With PBEsol, we obtain for a neutral vacancy on the In sublattice (site 2 of 8) in ordered InP0.625As0.375 [P3m1] (48-atom supercell) (remark: doubtful: the moment doesn't fit the electron count, so bands are partly filled on this k-mesh) a total magnetic moment per cell of 0.706 Bohr magnetons and a maximum site-projected spin moment of 0.190 Bohr magnetons. With MN12-SX, we obtain for a neutral vacancy on the O sublattice (next to 2 Fe) in Ba3MgFe2O9 [P-3m1] (30-atom supercell) a calculated largest spacing between adjacent energy levels near the Fermi level of 1.490 eV, a calculated electronic gap between occupied and empty levels of 1.490 eV, a total magnetic moment per cell of 0.000 Bohr magnetons and a maximum site-projected spin moment of 3.312 Bohr magnetons. With HSE06, we obtain for KRbCdSiS4 [I222] (remark: doubtful) a directionally averaged hole effective mass (harmonic mean) of 1.817 m0. With LDA, we obtain for NpPd2Ge2 [I4/mmm] a net spin moment of 0.8 μB per atom.